Computed values

DD-PBE0 on HSE06 geometries gives the point defect Ir_Al in α-aluminum(III) oxide (charge -3, spin 1/2, about C1 symmetry, nucleus: Al with 3 O at 1.79 to 1.81 Å, 2.34 Å from the atom with the most spin) (remark: this charge is never the stable one; the sign means little, as η is near 1) a quadrupole coupling constant CQ(²⁷Al) of 4.58 MHz.